Calculated properties

## Mg-Pd-Zn compound Mg3Pd3Zn2 (space group Immm, #71)
r²SCAN results
mean Bader basin volume (Mg): 5.6 Å³
mean Bader basin volume (Pd): 25.0 Å³
mean Bader basin volume (Zn): 15.6 Å³

## C11H20AuClN4O (space group P-1)
r2SCAN+rVV10 results
mean Bader charge (N): -1.34 e
mean Bader charge (H): 0.10 e
mean Bader charge (Au): 0.17 e
mean Bader charge (C): 0.46 e
mean Bader charge (O): -1.19 e
mean Bader charge (Cl): -0.78 e

## barium indium silicide (Ba3In2Si2) (space group Immm, #71)
r²SCAN results
mean Bader charge (Ba): 1.20 e
mean Bader charge (In): -0.45 e
mean Bader charge (Si): -1.34 e

## C32H22Cd2N6O14 (space group P-1)
r2SCAN+rVV10 results
mean Bader basin volume (Cd): 14.3 Å³
mean Bader basin volume (C): 9.1 Å³
mean Bader basin volume (O): 16.7 Å³
mean Bader basin volume (N): 10.8 Å³
mean Bader basin volume (H): 5.9 Å³

## palladium silicide (Pd9Si2) (space group Pnma, #62)
r²SCAN results
states at the Fermi level: 0.42 per eV per atom

## MoSi2-type Ti2Pd (space group I4/mmm, #139)
r²SCAN results
interband ε2 (3 eV): 11
interband ε2 (5 eV): 9.9

## Ca-Cu-Zn compound CaCuZn (space group C2/m, #12)
r²SCAN results
resistivity times mean free path along worst axis: 18.2 ×10⁻¹⁶ Ω m²

## calcium cerium nitride (CaCeN2) (space group R-3m, #166)
r2SCAN with spin–orbit coupling results
valence spin splitting: 0.00 meV
valence spin splitting coefficient α: 0.00 eV Å
conduction spin splitting: 0.00 meV
conduction spin splitting coefficient α: 0.00 eV Å

## KAmO2(CO3) (space group P6_3/mmc, #194)
r2SCAN shifted to the HSE06 gap results
refractive index at 589 nm (across c): 1.85
refractive index at 589 nm (along c): 1.95

## Sr3In2Sn4 (space group C2/m)
r²SCAN results
unscreened plasma energy of free electrons: 1.64 eV
least unscreened plasma energy over polarisations: 0.84 eV
lowest plasmon: 11.62 eV
sunlight absorbed by an opaque piece: 48 %
daylight through a 10 nm film: 18 %
width of hyperbolic range: 0.00 eV

## silver fluoride (AgF2) (space group Cmce, #64)
r²SCAN results
field gradient Vzz (Ag): -11.9 ×10²¹ V/m²
field gradient's asymmetry (Ag): 0.11
field gradient Vzz (F): 14.5 ×10²¹ V/m²
field gradient's asymmetry (F): 0.37

## Na-Li-Sr-Bi compound Na2Li2SrBi2 (space group R-3m, #166)
r2SCAN+rVV10 results
mean Bader charge (Na): 0.77 e
mean Bader charge (Li): 0.86 e
mean Bader charge (Sr): 1.39 e
mean Bader charge (Bi): -2.32 e

## Ti-Pd-Au compound Ti4Pd4Au (space group I4/mmm, #139)
r²SCAN results
bulk modulus: 166 GPa

## ZnInF5·7H2O (space group P-1, #2)
r2SCAN+rVV10 results
hole mass (at 3° from [1−10]): 20 m_e
hole mass (at 16° from [10−1]): 23 m_e
hole mass (at 14° from [111]): 47 m_e

## La2CoRu (space group P21/m)
r²SCAN results
states at the Fermi level per eV per atom of its element (La 5d): 0.55
states at the Fermi level per eV per atom of its element (La 4f): 0.050
states at the Fermi level per eV per atom of its element (Co 3d): 0.59
states at the Fermi level per eV per atom of its element (Ru 4d): 0.42

## Zn2V3O8 (space group R-3m)
r2SCAN+U results
electron effective mass: 8.50 m_e

## Mg-Zn compound Mg3Zn11 (space group Immm, #71)
r²SCAN results
unscreened plasma energy of free electrons: 7.69 eV
least unscreened plasma energy over polarisations: 7.43 eV
lowest plasmon: 11.98 eV
plasmonic quality −ε1/ε2 at 633 nm: 0.76
sunlight absorbed by an opaque piece: 18 %
daylight through a 10 nm film: 12 %

## KCu2CrCl8 (space group P-1)
r2SCAN+U+rVV10 results
formation energy: -1.20 eV/atom

## LaSc2Ir2 (space group I4/mmm)
r²SCAN results
absorption of a small sphere in water (400 to 700 nm): 13 μm²/μm³
absorption of a small sphere in water (700 to 1350 nm): 6.3 μm²/μm³

## LiAuSn (space group P63/mmc)
r²SCAN results
electrons per atom (filled shells, Au 5d): 9.6
band centre from the Fermi level (filled shells, Au 5d): -5.22 eV
electrons per atom (filled shells, Sn 5s): 1.6
band centre from the Fermi level (filled shells, Sn 5s): -7.60 eV
electrons per atom (filled shells, Sn 5p): 3.1
band centre from the Fermi level (filled shells, Sn 5p): -3.31 eV

## Ba-Ca-Zn compound Ba3CaZn3 (space group Cmcm, #63)
r²SCAN results
absorption of a small sphere in water (400 to 700 nm): 42 μm²/μm³
absorption of a small sphere in water (700 to 1350 nm): 6.3 μm²/μm³

## Sr-Pd-Pt-Ga compound Sr2PdPt3Ga4 (space group P-4m2, #115)
r²SCAN results
volume: 19.8 Å³/atom

## Ce-Co-Cd compound CeCoCd (space group Cmcm, #63)
r²SCAN results
permittivity at 633 nm (ε1): 0.21
permittivity at 633 nm (ε2): 32

## Ba-In-Sn compound BaIn2Sn2 (space group I4/mmm, #139)
r²SCAN results
mean Bader charge (Ba): 1.29 e
mean Bader charge (In): -0.14 e
mean Bader charge (Sn): -0.51 e